## non-crystalline Ga-Zn oxide of metal composition Ga:Zn = 5:1, O atom (bonded to 3 Ga; 2.67 Å from the defect) at an O vacancy with one H 2.8 Å away (charge -1; as H on metal; the missing O was bonded to 3 Ga; the metals nearest to the vacant site are Ga at 1.5 Å, Ga at 1.6 Å, Ga at 2.3 Å, Ga at 2.9 Å and Ga at 3.1 Å)
DFT (r2SCAN) results
remark: not checked against measurements; a learned potential made the glass; metals trap two of the electrons; without the cell's charged background, about 0.2 eV higher per unit of positive charge; with the core hole its sign may differ
initial-state O 1s core-level binding energy shift relative to the O average in the defect-free film: 0.05 eV
defect-induced initial-state shift in the O 1s binding energy of the same atom: 0.23 eV

## C on O's site near the interface of amorphous HfO2 on amorphous InGaZnO4, 6.1 Å into the amorphous InGaZnO4 from interface 1
DFT (r2SCAN) results
remark: one site in one model; shallow levels aren't counted; includes a wider rearrangement of the stack
charge state stable throughout the band gap of amorphous InGaZnO4: 6 e

## beta-Ga2O3, substitutional molybdenum on the gallium site, 4-fold O-coordinated Ga site, mean distance 1.84 Å, total magnetic moment 0 μB for q = +3 and 1 μB for q = +2, metastable configuration for q = +2
DD-r2SCAN results
remark: such values missed their lab check
PL band width W(0 K) for electron capture by the +3 state: 0.54 eV

## beta-SiC, substitutional zinc on the silicon site, 3C polytype, charge -1, spin 1/2, about C3v symmetry, nucleus: Zn with 4 C at 2.01 to 2.19 Å, part of the defect, 2.19 Å from the atom with the most spin
hybrid DFT (HSE06) results
CQ(⁶⁷Zn): 49.5 MHz
asymmetry parameter η: 0.00
integrated spin magnetization in the atom's Voronoi volume: 0.075 electrons
s-projected spin magnetization within the atom's PAW sphere: -0.007 electrons
Np↑ − Np↓ in the atom's PAW sphere: 0.044 electrons
integrated d spin density inside the atomic PAW sphere: 0.031 electrons

## zincite (ZnO), nitrogen interstitial, charge 0, spin 1/2, about Cs symmetry, nucleus: N with 1 O at 1.36 Å and 2 Zn at 1.93 to 1.94 Å, part of the defect and with the most spin
hybrid DFT (HSE06) results
Np↑ − Np↓ in the atom's PAW sphere: 0.493 electrons

## the reaction Ni(dmap)2* → Ni(dmap)* + dmap* on Ni/Si-terminated NiSi(111) precovered with 3.9 I per nm², 1.54 nm² cell, dmap: 1-dimethylamino-2-propoxide
harmonic transition-state theory on RPBE//rev-vdW-DF2 results
remark: may be too fast, as any rise to the separated fragments isn't counted
log₁₀ of the forward rate constant kf (s⁻¹) at 200 °C: 10.0
log₁₀ of the forward rate constant kf (s⁻¹) at 300 °C: 10.5
log₁₀ of the forward rate constant kf (s⁻¹) at 400 °C: 10.9

## amorphous In-Zn oxide (In:Zn = 2:1), O atom (bonded to 4 In at 2.11 to 2.30 Å), defect-free, quenched sample 3
DFT (r2SCAN) results
remark: such values missed their lab check; a learned potential made the glass
NQCC C_Q for ¹⁷O: 1.94 MHz
electric field gradient asymmetry parameter: 0.14

## HfO2(-111) (monoclinic, fluorinated, 18.3 F/nm²), one impact of a neutral 75 eV Ar atom, perpendicular incidence, target point 0.1 Å from the highest Hf, line 0.54 Å from F lying 1.8 Å above the top and 0.10 Å from Hf lying at the top, substrate at 0 K, depth zero at the host's highest atom and negative above it
r2SCAN molecular dynamics results
remark: one trajectory, not a mean
slab kinetic energy at 20.7 fs: 37.59 eV
slab kinetic energy at 27.9 fs: 31.91 eV
slab kinetic energy at 50.5 fs: 35.90 eV
slab kinetic energy at 70.8 fs: 32.47 eV
slab kinetic energy at 92.3 fs: 18.82 eV
slab kinetic energy at 113.7 fs: 14.28 eV

## Ge dangling-bond centre with two Ge and one Si neighbours near the interface of SiO2 and relaxed Si0.25Ge0.75(001), 0.5 Å into the Si0.25Ge0.75 from interface 2, total charge -1, reaction: Ge-H + H in a bond of the channel → bare Ge + H2
hybrid DFT (HSE06) results
remark: one path at one site in one model; the bonds that change differ from those named; the products have a lower arrangement; this method missed its lab check
energy of the final state relative to the neutral dangling bond alone, H2 in the gas and an electron at the conduction edge of Si0.25Ge0.75: -0.01 eV

## gaseous HfCl(NH2)3, name: triamidochlorohafnium
binary-encounter-Bethe (BEB) theory on G0W0 levels//ωB97X-D3(BJ) results
remark: not checked against measurements
total electron-impact ionization cross section at 70 eV: 16.9 Å²
total electron-impact ionization cross section at 100 eV: 16.3 Å²
total electron-impact ionization cross section at 200 eV: 12.9 Å²
total electron-impact ionization cross section at 500 eV: 7.56 Å²
total electron-impact ionization cross section at 1000 eV: 4.58 Å²

## C (Fd-3m), Ag on C's site, charge -2, spin 1/2, about Cs symmetry, nucleus: C with 4 C at 1.52 to 1.55 Å, 2.31 Å from the atom with the most spin
hybrid DFT (HSE06) results
principal ¹³C hyperfine coupling constant of smallest magnitude: 26.9 MHz
¹³C hyperfine principal value A2 (intermediate in magnitude): 27.2 MHz
¹³C hyperfine tensor eigenvalue with the largest absolute value: 36.0 MHz
core-polarization correction to the ¹³C Fermi-contact hyperfine coupling: -2.53 MHz

## a-InGaZnO4 surface at a coverage of 6.9 OH/nm², band of the Ga-O stretch of OH bonded to Ga and In (one mode per cell) at the reacting site before the step O-GaMe2* + H2O → O-GaMe(OH)* + CH4 (earlier: GaMe3 binds at O-H and loses Me as CH4), simulation cell of 1.2 nm²
DFT (PBEsol) results
remark: such values missed their lab check in r2SCAN+rVV10; one small patch, and a learned potential made the glass; noisy force constants; less sure, as it couples to atoms that were held
harm. freq.: 521 cm⁻¹

## the reaction Cu(CH3)* + H* → Cu* + CH4* on Al/Cu-terminated η2-CuAl(001) (axes b < c < a)
rev-vdW-DF2 results
r(Cu···C) of the scissile bond in the transition structure: 2.10 angstrom
forming C-H bond distance at the TS: 1.57 angstrom
magnitude of the TS imaginary frequency with the slab atoms held fixed: 1149 cm⁻¹
net Bader charge on the adsorbate in the activated complex: -0.78 e
zero-point energy contribution to the forward activation barrier: 0.00 eV

## ZrO2 (polar orthorhombic, No. 29) doped with Ge and Sn on 6.25% and 6.25% of the cation sites respectively, fully relaxed at zero stress, one Zr28Ge2Sn2O64 special quasirandom structure, uniform switching path that exchanges the polar and spacer layers
DFT-LDA results
remark: not checked against measurements
polarization switching barrier: 10.4 meV per formula unit
E_reversed − E_initial (dopants fixed in place): -4.1 meV per formula unit
spontaneous polarization Ps (half the switched charge along c): 43.1 μC/cm2

## thermal ALD of Mo on Mo(111) from MoOCl4, then NH3, doses: 10 Pa for 2 s then 100 Pa for 10 s, with 5 s purges
a mean-field microkinetic model on r2SCAN+rVV10//rev-vdW-DF2 (worse than guessing on published processes) results
remark: this model missed its lab check; saturation is unsure, as dense layers rebuild the surface; no growth of Mo, with solid MoN favoured; that may be false, as this functional puts deposition too far uphill
net areal density of Mo atoms added per cycle at 200 °C: -0.012 atoms/nm²

## (101) face of alpha-cristobalite SiO2 carrying 4.9 hydroxyls per square nanometre as single silanols, C atom (in C12H31GaN3; bonded to 3 H and C; C-C 1.53 Å; one of 5 alike) of reacted Ga(NEt2)3 (turned into C12H31GaN3 (with H from the slab, on O)), surface coverage 0.61 nm⁻²
r2SCAN+rVV10 results
remark: other products may be lower
carbon–hydrogen bond length: 1.09 angstrom
vertical position with respect to the top non-H surface atom prior to adsorption: 4.8 angstrom

## dissociation of adsorbed N2H4 into adsorbed NH2NH and H on C2H5-precovered Ru(10-15) (5.9 C2H5 per nm²), A = 1.35 nm²
harmonic transition-state theory on r2SCAN+rVV10//rev-vdW-DF2 results
remark: the same calculation in rev-vdW-DF2 missed its lab check on clean surfaces' barriers; the layer rearranges into a lower form than its reference; the layer rearranges into a higher form than its reference, and a lower one may exist; the layer has a lower arrangement that the search missed; the barrier may be too high, as the path starts above the reactants' lowest state; the search may have missed a lower arrangement of the layer
log10 of the backward rate constant in site⁻¹ s⁻¹ at 300 °C and unit coverages: 0.1

## cleavage of the Si–C bond in Si(OH)3-CH3, a molecular model of low-k organosilicate glass, by the HF2⁻ ion in water, 1 extra explicit H2O, 1 M etchant, associative mechanism
PBE0-D3(BJ)/SMD//B3LYP-D4 results
remark: this method missed its lab check; the change with temperature is unreliable; B3LYP-D4 and ωB97M-V disagree, so the saddle may be misplaced; with so few waters the barrier may be far off
per-bond log10 TST rate (rate in s⁻¹) for 1 M etchant at T = 80 °C: -11.2

## otherwise clean AlN(11-20) surface, reaction N2H4(g) + H* → N2H3* + H2(g) (exchange with a surface group; the molecule's H atom bonds to the surface group's H atom, and the rest of the molecule stays on the surface) at a surface Al atom, simulation cell of area 1.07 nm²
HSE06-D3(BJ)//r2SCAN+rVV10 results
remark: its k-points omit Γ, so the gap may be too wide
calculated thin-slab band gap including surface states before the reaction: 4.17 eV
slab HOMO energy vs. vacuum before reaction: -6.23 eV
energy of the slab's lowest unoccupied state relative to the vacuum level before reaction: -2.06 eV
calculated thin-slab band gap including surface states after the reaction and removal of any gaseous product: 4.50 eV
highest occupied level of the slab relative to the vacuum level after the reaction and removal of any gaseous product: -6.02 eV
energy of the slab's lowest unoccupied state relative to the vacuum level after reaction and removal of any gas-phase product: -1.53 eV

## Pd2Al3 (P-3m1, trigonal), freestanding (10-10) thin film (t = 0.8 nm), 7-atomic-layer slab with two Al-terminated surfaces
DFT (r2SCAN) results
relaxed d_1,2 (top layer = 1): 1.192 angstrom
relaxed d_2,3 (top layer = 1): 1.212 angstrom
relaxed d_3,4 (top layer = 1): 1.199 angstrom

## step C2H5* → CH3* + CH2* on the θ phase of CuAl2, (101) facet, Al/Cu-terminated
r2SCAN+rVV10//rev-vdW-DF2 results
remark: not checked against measurements
energy of reaction with all species adsorbed separately: 0.29 eV

## reaction Si2H6* → SiH3SiH2* + H* on Rh(111) precovered with 1.3 hfac per nm², 1.57 nm² cell, hfac: hexafluoroacetylacetonate
harmonic transition-state theory on r2SCAN+rVV10//rev-vdW-DF2 results
remark: the same calculation in rev-vdW-DF2 missed its lab check on clean surfaces' barriers; no saddle was found on the path; the slab's lower magnetic state isn't used; further bonds break past the saddle
log10 of the backward rate constant in site⁻¹ s⁻¹ at 300 °C and unit coverages: -16.6
log10 of the reactive sticking probability at 300 °C, assuming no blocking by the layer: -0.4

## reaction of PtF6 with CH3OH to form Pt(CH3O)F5 and HF in the gas phase
transition-state theory with Eckart tunneling on ωB97M-V//ωB97X-D3(BJ) results
remark: this method missed its lab check on rates; in ωB97M-V at 300 °C it's limited by collisions, so only an upper bound; overstated, as the saddle lies below the reactants; strong spin-orbit coupling is left out
log10 of the high-pressure-limit rate constant (cm³ molecule⁻¹ s⁻¹) at 100 °C: -9.4
log10 of the high-pressure-limit rate constant (cm³ molecule⁻¹ s⁻¹) at 200 °C: -9.3
log10 of the high-pressure-limit rate constant (cm³ molecule⁻¹ s⁻¹) at 300 °C: -9.3
log10 of the high-pressure-limit rate constant (cm³ molecule⁻¹ s⁻¹) at 400 °C: -9.3

## hexagonal GeO2, substitutional magnesium on the germanium site, charge +2, spin 2, about C1 symmetry, nucleus: O with 2 Ge at 1.75 to 1.76 Å, 5.56 Å from the atom with the most spin
hybrid DFT (HSE06) results
remark: a lower, rearranged state exists; the ground state is unsure
¹⁷O hyperfine coupling (Axx + Ayy + Azz)/3: -3.95 MHz
anisotropic part b of the ¹⁷O hyperfine interaction (A∥ = a_iso + 2b): -1.28 MHz
¹⁷O quadrupolar coupling constant CQ: -7.17 MHz
asymmetry parameter η: 0.72
integrated spin magnetization in the atom's Voronoi volume: 0.027 electrons
s-projected spin magnetization within the atom's PAW sphere: 0.002 electrons

## corundum (Al2O3), substitutional phosphorus on the oxygen site, charge +1, C1 symmetry, atom: the defect's P, with 1 O and 3 Al as neighbours
HSE06 at r2SCAN's lattice results
Einstein frequency along the stiffest axis (all other atoms fixed): 596 cm⁻¹

## hydroxyl-terminated MgO(111) with 13.1 bridging OH groups per square nanometer, C atom (bonded to 3 H and N; C-N 1.45 Å; one of 6 alike) of intact adsorbed Hf(NMe2)4, surface coverage 1.09 nm⁻²
PBEsol ΔSCF on r2SCAN+rVV10 geometries results
remark: its lab check passed, but had no case like this
C 1s BE (vs. E_vac of the adsorbate-free surface, one-point calibration to experiment): 289.03 eV

## slab model of the tetragonal Hf0.5Zr0.5O2 (101) surface (P42/nmc, free-standing, 5 cation layers), indexed with a = 3.6 Å, b = 3.6 Å, c = 5.2 Å, Hf and Zr on alternating planes, each surface with 4 added O in peroxide form per 45 Å²
r2SCAN+rVV10 results
remark: not checked against measurements; it may have no barrier to the lower form; only metastable; the k-mesh can miss a band edge
electron affinity (EA) at the higher-vacuum-level face: 4.19 eV

## amorphous In-Ga-Zn oxide (In:Ga:Zn = 1:2:1), In atom (bonded to 5 O at 2.07 to 2.39 Å), defect-free, quenched sample 6
DFT (r2SCAN) results
remark: such values missed their lab check, which had only other elements; a learned potential made the glass
¹¹⁵In quadrupolar coupling constant C_Q: 185 MHz
electric field gradient asymmetry parameter: 0.68

## gaseous MgH(NHMe), name: hydrido(methylamido)magnesium
binary-encounter-Bethe (BEB) theory on G0W0 levels//ωB97X-D3(BJ) results
remark: not checked against measurements
total electron-impact ionization cross section at 70 eV: 9.51 Å²
total electron-impact ionization cross section at 100 eV: 8.97 Å²
total electron-impact ionization cross section at 200 eV: 6.84 Å²
total electron-impact ionization cross section at 500 eV: 3.89 Å²
total electron-impact ionization cross section at 1000 eV: 2.33 Å²

## P42/nmc-phase HfO2 whose cation sites are 12.5% Ho and whose O sites are 3.12% vacant, the vacancies compensating the dopant, cell and ions relaxed to zero stress, single Hf28Ho4O62 SQS cell
DFT (PBEsol) results
remark: not checked against measurements; the tetragonal cell is distorted, and is tetragonal only on average
smallest of the three pseudocubic lattice parameters: 5.098 angstrom
second-longest pseudocubic lattice parameter: 5.100 angstrom
longest cell edge in the pseudocubic setting: 5.125 angstrom

## platinum interstitial in amorphous Ru80P20, initially placed in the largest voids and relaxed, averaged over sites
DFT (r2SCAN) results
remark: a learned potential made the glass
electrons lost by Pt at the lowest-barrier hop's transition state (Bader analysis): -0.47 e
VB(Pt) at the TS of the lowest-Ea hop: 16.9 Å3
atomic magnetic moment of Pt at the saddle of the minimum-barrier hop: 0 Bohr magnetons
distance from Pt to its nearest atom at the easiest hop's saddle: 2.29 angstrom

## the reaction SiH3CH3* → SiH2CH3* + H* on Co/Si-terminated CoSi(100) precovered with 1.9 (Cp) per nm², 1.56 nm² cell
harmonic transition-state theory on rev-vdW-DF2 results
remark: this method missed its lab check on clean surfaces' barriers; it may split as it lands
log₁₀ of the forward rate constant kf (s⁻¹) at 200 °C: 11.9
log₁₀ of the forward rate constant kf (s⁻¹) at 300 °C: 12.1
log₁₀ of the forward rate constant kf (s⁻¹) at 400 °C: 12.2